Calculated properties

Task: estimate the r2SCAN+rVV10 result for the reaction PH3 → PH2* + H* (with the H going to the surface's O) on OH-terminated amorphous HfO2 (6.7 OH nm⁻²) (1.19 nm² periodic slab model) (remark: this method missed its lab check on barriers; one patch of a glass that a learned potential made; other bonds change too).
Answer: activation barrier (from the adsorbed state) 0.82 eV and transition-state energy (relative to the separated reactants) 0.24 eV

Task: estimate the HSE06 hybrid DFT result for a-Ga-Zn-O (Ga:Zn = 1:2) containing an H_i defect (mean over 9 sites with 3 Zn around the hydroxyl's O, Fermi level at the conduction band minimum, against ½H2) (remark: a learned potential made the glass; not checked against measurements).
Answer: formation energy (charge +1) -0.30 eV

Q: What does PW6B95-D3(BJ)//ωB97X-D3(BJ) give for the gas-phase oxidative addition Pt(CH3)2(CO)2 + HCl → PtH(CH3)2Cl(CO)2 (remark: the same calculation in ωB97M-V missed its lab check on activation energies)?
A: The activation enthalpy at 298 K (from separated reactants, singlet path) is 167.2 kJ/mol.

Q: What does DD-PBE0 on HSE06 geometries give for the point defect Zr_i in diamond cubic Si (q = +1, S = 3/2, approximately T_d symmetry)?
A: The net spin on all the Si atoms is 2.21 electrons and the net spin on all the Zr atoms is 0.79 electrons.

Q: What does r2SCAN meta-GGA give for an interstitial O2 molecule in amorphous In-Ga-Zn oxide (In:Ga:Zn = 1:2:1) (mean over sites beside voids) (remark: a learned potential made the glass; not checked against measurements, and a related check on crystals missed)?
A: The effective correlation energy U is 0.26 eV.

Task: estimate the r2SCAN+rVV10 result for Fe_Mo–V_S complex in free-standing monolayer 2H-MoS2 (remark: such values missed their lab check).
Answer: transition level above valence band (+1/0) 0.20 eV, transition level below conduction band (+1/0) 1.57 eV, transition level relative to the vacuum level (+1/0) -5.96 eV, transition level above valence band (0/-1) 1.28 eV, transition level below conduction band (0/-1) 0.49 eV and transition level relative to the vacuum level (0/-1) -4.88 eV

Q: What does optB88-vdW on rev-vdW-DF2 geometries give for an ordered monolayer of the carboxylic acid C12H24O2 (R-COOH → RCOO* + ½ H2, R = undecyl) on pristine Co(0001) (surface density 4.76 molecules per nm², 1 in each cell) (remark: this kind of calculation missed its lab check; such changes were mostly too negative; noisy by about 0.05 eV)?
A: The change in work function on coating is -1.46 eV.

Q: What does r2SCAN meta-GGA give for V_N near the interface of coherently strained Al0.25Ga0.75N on GaN(0001) (interface 1: Ga-polar GaN(0001) in contact with Al0.25Ga0.75N, site 6.1 Å into Al0.25Ga0.75N with 1 Al and 3 Ga neighbours) (remark: one site in one model; shallow levels aren't counted)?
A: The stable charge across the gap of GaN is 1 e.

Task: estimate the DD-RSH-CAM result for the point defect H_i in zinc-blende ZnTe (remark: spin-orbit coupling matters here, and is left out; this method missed its lab check).
Answer: transition level above valence band (+1/-1) 1.24 eV and transition level below conduction band (+1/-1) 1.57 eV

Q: What does r2SCAN+rVV10 give for lone rhenium adatom on suspended monolayer 1H-MoS2 with a molybdenum monovacancy (remark: this method missed its lab check)?
A: The energy relative to bulk Re (at its deepest site) is -5.52 eV and the energy relative to an adatom on the pristine sheet (at its deepest site) is -11.79 eV.

Q: What does rev-vdW-DF2 give for WF6(g) + 5 SiH3N(CH3)2(g) → WSi2(s) + 5 HN(CH3)2(g) + 3 SiF2(g) + 5 H2(g) (remark: this method missed its lab check, putting depositions too far uphill)?
A: The electronic reaction energy is -0.53 eV, the reaction free energy with each gas at 1 bar (200 °C) is -4.85 eV, the reaction free energy with each gas at 1 bar (300 °C) is -5.75 eV and the reaction free energy with each gas at 1 bar (400 °C) is -6.63 eV.

Q: What does rev-vdW-DF2 give for RhCp(CO)2 adsorbed on Rh(111) precovered with 5.7 NH per nm² (1.57 nm² cell) (remark: this method missed its lab check on clean surfaces)?
A: The adsorption energy (negative if bound) is -2.45 eV.

Task: estimate the HSE06-D3(BJ)//r2SCAN+rVV10 result for the reaction O-[C3H9Si]* + HfCp(OMe)3 → O-Hf(C5H5)(OMe)2* + [C3H9Si]OMe (HfCp(OMe)3 = (cyclopentadienyl)trimethoxohafnium) at a full inhibitor layer of (dimethylamino)trimethylsilane (bound by SiMe3(NMe2) + H* → SiC3H9* + C2H7N; 2.8 per nm²), less one molecule per cell, on OH-terminated amorphous SiO2 (4.1 OH nm⁻²) (1.45 nm² periodic slab model) (remark: not checked against measurements; one patch of a glass that a learned potential made; the slab has a lower form).
Answer: reaction energy (from the separated reactants to the adsorbed products) 0.06 eV

Q: What does r2SCAN+rVV10 give for the reaction HfCpCl3 → C5H4Cl3Hf* + H* (by C-H scission; HfCpCl3 = trichloro(cyclopentadienyl)hafnium) at a full inhibitor layer of acetylacetone (enol) (bound by Hacac → C5H7O2* + ½ H2; 2.7 per nm²) on bare W(110) surface (1.48 nm² periodic slab model) (remark: not checked against measurements)?
A: The transition-state energy (relative to the separated reactants) is 2.44 eV, the activation barrier (from the adsorbed state) is 3.01 eV, the shift of the transition-state energy by the inhibitor (inhibited less uninhibited surface, each at its best site) is 5.34 eV and the reaction energy (from the separated reactants to the adsorbed products) is 1.57 eV.

Task: estimate the PBE0-D3(BJ)/SMD//B3LYP-D4 result for the aqueous cleavage of the Si-Si bond of Si(BH3⁻)(SiH3)(OH)-SiH3 (a cluster model of silicon with boron) by water (3 further explicit waters, in pure water, direct path with no adduct) (remark: this method missed its lab check).
Answer: Gibbs energy barrier at 25 °C (largest rise from the reactants or any minimum reached first) 114.2 kJ/mol and log10 of the Eyring rate per bond in s⁻¹ (25 °C, in pure water) -7.2

Task: estimate the r2SCAN on r2SCAN+rVV10 geometries result for a surface Ru atom (bonded to 9 Ru, and to Cl of the adsorbate; 1.2 Å below the adsorbate-free surface's top heavy atom) beside intact adsorbed AlMe2Cl on (2×2)-O_hcp/Ru(0001) at θ_O = 0.25 (surface coverage 0.99 nm⁻²).
Answer: Bader charge of Ru (ground state) 0.11 e and Bader charge of Ru (with the core hole, counting its charge) -0.18 e

Task: estimate the RPBE on rescaled r2SCAN geometries result for a free-standing 0.87 nm diameter [100] nanowire of Al [Fm-3m] (15 atoms per repeat) (remark: not checked against measurements).
Answer: excess energy over the bulk crystal (0 K) 0.473 eV/atom and excess energy per nominal surface area (0 K) 1.00 J/m²

Task: estimate the PBE0-D3(BJ) result for the gas-phase reaction V(NtBu)(OiPr)3 → V(NtBu)(OiPr)2 + OiPr (remark: not checked against measurements).
Answer: bond dissociation enthalpy at 298 K 340.7 kJ/mol and reaction entropy at 298 K and 1 bar 212 J/(mol K)

Q: What does PBE0-D3(BJ) give for the gas-phase reaction Si(NHtBu)4 → Si(NH2)(NHtBu)3 + Me2C=CH2 (remark: not checked against measurements)?
A: The activation enthalpy at 298 K (one step) is 270.6 kJ/mol and the activation entropy at 298 K and 1 bar (one step) is -3 J/(mol K).

Task: estimate the r2SCAN + harmonic transition-state theory result for an O₂Si-back-bonded Si dangling bond near the SiO2/Si(110) interface (1.4 Å into the amorphous SiO2 from interface 1, total charge 0, reaction: Si-H → H in one of that atom's back bonds) (remark: one path at one site in one model; the bonds that change differ from those named; a lower spin state wasn't relaxed; only H's modes are counted; no tunnelling; the same calculation in HSE06 missed its lab check).
Answer: kinetic isotope effect on the forward rate, hydrogen over deuterium (at 125 °C) 1.8, kinetic isotope effect on the forward rate, hydrogen over deuterium (at 400 °C) 1.5, kinetic isotope effect on the reverse rate, hydrogen over deuterium (at 125 °C) 1.5 and kinetic isotope effect on the reverse rate, hydrogen over deuterium (at 400 °C) 1.4

Task: estimate the HSE06 on r2SCAN geometries result for an H atom (neighbours Ga at 1.60 Å (which has 3 O), Zn at 1.93 Å (3 O); nearest O at 2.69 and 2.72 Å) at an O vacancy holding two H (charge +1; as two H on metals; the missing O was bonded to 2 Ga and 2 Zn; nearest metals Ga at 1.8 Å, Zn at 2.1 Å, Ga at 2.7 Å, Zn at 3.0 Å and Zn at 3.6 Å) in low-density a-InGaZnO4 model with ρ = 5.24 g·cm⁻³ (remark: a learned potential made the glass; the structure isn't a minimum in HSE06; this form is never the stable one in HSE06).
Answer: net s spin on the atom (in its PAW sphere) 0.001 electrons

Task: estimate the r2SCAN on r2SCAN+rVV10 geometries result for a surface O atom (bonded to 3 Ir, and to Al of the adsorbate; 0.1 Å above the adsorbate-free surface's top heavy atom) beside intact adsorbed AlCl3 on Ir(111)-(2×2) with 0.25 ML of O in fcc sites (surface coverage 0.98 nm⁻²).
Answer: Bader charge of O (ground state) -1.16 e and Bader charge of O (with the core hole, counting its charge) -0.81 e

Q: What does r2SCAN meta-GGA give for interstitial K in ZrSiO4 [I41/amd] (remark: this charge state isn't settled)?
A: The distance from the K atom to its nearest neighbour, O (charge -1) is 2.21 Å.

Q: What does r2SCAN+rVV10 give for a cluster of 6 Al atoms on a WSe2 monolayer (minimum-energy surface-parallel geometry) (remark: the flat form isn't level)?
A: The shortest Al-Al distance within the cluster is 2.55 Å, the shortest distance to a surface Se atom is 2.59 Å, the net Hirshfeld spin moment on the cluster is 1.5 μB and the adhesion energy against the free cluster frozen in this shape (positive if bound) is 1.67 eV.

Task: estimate the ωB97M-V//ωB97X-D3(BJ) result for gaseous AsH (name: arsenic monohydride).
Answer: adiabatic ionization energy 9.43 eV

Task: estimate the r2SCAN meta-GGA result for F-doped β-Ga2O3 (C2/m, 1.67% of O sites substituted, 9.5×10²⁰ cm⁻³) (r2SCAN cell dimensions of the dopant-free crystal, periodic neutral dopants, site 3-fold coordinated by Ga (1 of these tetrahedral), local point group m, spin-orbit effects excluded) (remark: the same calculation in HSE06 missed its lab check; another form is close in energy, and other methods may prefer it).
Answer: rise of the absorption edge (undoped host with as many electrons in rigid bands) 1.048 eV, optical effective mass (undoped host with as many electrons in rigid bands) 0.426 m_e and unscreened plasma energy (undoped host with as many electrons in rigid bands) 1.76 eV

Task: estimate the CCSD(T)//PBE0-D3(BJ) result for the gas-phase reaction TaCl4(OSiH3) → TaCl4 + OSiH3 (remark: not checked against measurements).
Answer: bond dissociation enthalpy at 298 K 460.8 kJ/mol

Q: What does r2SCAN on r2SCAN+rVV10 geometries give for the reaction Si-O + NH3 → Si-NH2 + H-O of one molecule with one Si-O bond in silicon oxycarbide (amorphous, 9 at% C, 0 at% H, model formula Si42C10O64) (lowest among the bonds of this kind examined) (remark: the same calculation in r2SCAN+rVV10 missed its lab check on reaction energies; the glass is a bond-switching model)?
A: The reaction energy (from the free gas and the empty glass, negative if favourable) is -0.90 eV.

Q: What does r2SCAN meta-GGA give for Ni-site Al at the commensurate NiAl(110)/3C-SiC(111) heterointerface, Si-terminated on the SiC side (substituting on the most compressed Ni site, one antisite atom per 1.16 nm², matched at 10:14 surface cells, rotated by 10.9°, SiC strained by 1.4% and -0.6%) (remark: not checked against measurements; an idealized interface, with no sites tried inside the SiC)?
A: The segregation energy from a substitutional site in bulk NiAl (negative if bound) is 0.09 eV.

Q: What does DFT (PBEsol) give for Ni3Sn-type Al3La (cell and coordinates from the r²SCAN meta-GGA)?
A: The mean Fermi velocity is 5.53 ×10⁵ m/s.

Q: What does RPBE//rev-vdW-DF2 give for the cleavage of adsorbed CHNH2 into adsorbed CHNH and one H adatom on the Si-terminated (021) face of TiSi2 in the C49 structure (lattice constants ordered a < c < b) (remark: the surface itself rearranges)?
A: The activation barrier from the adsorbed reactant is 1.04 eV.

Q: What does transition-state theory on optB88-vdW//r2SCAN+rVV10 give for the reaction MoCl5 → MoCl4* + Cl* at a full inhibitor layer of butylphosphonic acid (bound by BuPO3H2 → PC4H10O3* + ½ H2; 5.6 per nm²), less one molecule per cell, on clean TiN(100) surface (1.78 nm² supercell, gas pressure 10 Pa) (remark: not checked against measurements; a product has no bond to the surface, and might desorb; an unconfirmed saddle; each molecule is taken to wait as the bound ion; the adsorbed precursor is ionized, so this holds only at about one per cell; the product can fall back, so it assumes a further step that takes 1 s; with estimated vibrations)?
A: The log10 of the net rate per site in s⁻¹, ignoring competing reactions (250 °C) is 0.3, the log10 of the net rate per site in s⁻¹, ignoring competing reactions (400 °C) is -2.0 and the log10 of the net rate per site in s⁻¹, ignoring competing reactions (550 °C) is -4.4.